Calculated properties

crystal	space group	system	functional	remark	result
oxygen atom replacing sulfur in a free-standing 1T-ZrS2 monolayer	-	-	dielectric-dependent range-separated hybrid r2SCAN	-	lowest-energy charge state for a mid-gap Fermi level 0.00 e; exclusively stable charge state 0.00 e
A15 PtNb3	Pm-3n, #223	r2SCAN structure	LAK	the lattice has imaginary phonons at 295 K in one or more functionals	average Fermi velocity 2.22 ×10⁵ m/s
layered hexagonal (held flat) GaN with Zn on 33.3% of the cation sites and Nb on 16.7% of the cation sites	-	stress-free, one quasi-random Ga24Zn16Nb8N48 cell	HSE06 on r2SCAN+rVV10 geometries	this method missed its lab check	computed energy gap (counting any defect levels) 2.31 eV
a-InGaZnO4 cooled at a rate of 3 × 10¹² K/s	-	Zn atom (bonded to 4 O; to 5 O without the defect; 3.12 Å from the defect) at interstitial H (charge -1; as a hydroxyl; nearest metals Ga at 2.6 Å, Ga at 2.6 Å, Zn at 3.1 Å, Zn at 3.1 Å and Zn at 3.2 Å)	r2SCAN meta-GGA	not checked against measurements; a learned potential made the glass; metals trap two of the electrons, and in HSE06 such forms are almost never as stable as charge +1; includes a lasting rearrangement of the glass; without the cell's charged background, about 0.2 eV higher per unit of positive charge; with the core hole its sign may differ	Zn 1s binding energy shift without final-state effects, relative to the Zn average in the defect-free film 0.29 eV; initial-state Zn 1s core-level shift (CLS) from the same atom's binding energy in the pristine structure 0.31 eV
intermediate in the aqueous oxidation of the Ge-Ge bond of GeH2F-GeH3 (a cluster model of germanium) by peracetic acid	-	3 further explicit waters, etchant at 1 mol/L, multistep oxidation; at this point: adduct	B3LYP-D4/C-PCM	-	Ge–Ge distance to the leaving group 2.434 Å; length of the new Ge-O bond 2.031 Å; angle of the new bond relative to the bond to the leaving group 89 degrees
one Ca atom on an ideal, vacancy-free GaSe ML membrane (freestanding)	-	at the transition state for passing through	r2SCAN+rVV10	-	distance from the sheet's mid-plane 0.00 Å; electrons lost by Ca according to Bader charge analysis 1.34 e; Hirshfeld magnetic moment of Ca 0.00 μ_B; total spin magnetic moment 0 μ_B; shortest Ca-Ga distance 2.83 Å; shortest Ca-Se distance 2.87 Å
*CH3NHCH2CH → *CH3NHCH2C + *H over Ni(111)	-	-	harmonic transition-state theory on r2SCAN+rVV10//rev-vdW-DF2	the same calculation in rev-vdW-DF2 missed its lab check on barriers	log10(kf/s⁻¹) at 200 °C 8.8; log10(kf/s⁻¹) at 300 °C 9.6; log10(kf/s⁻¹) at 400 °C 10.2; lg(k_rev/s⁻¹) at 300 °C, site-normalised, unit coverages 8.3
the reaction CHCHCHCCH* → CHCCHCHC* + H* on Si-terminated NbSi2(10-12)	-	-	harmonic transition-state theory on RPBE//rev-vdW-DF2	-	log10(kf/s⁻¹) at 200 °C 3.7; log10(kf/s⁻¹) at 300 °C 5.3; log10(kf/s⁻¹) at 400 °C 6.5; lg(k_rev/s⁻¹) at 300 °C, site-normalised, unit coverages 6.0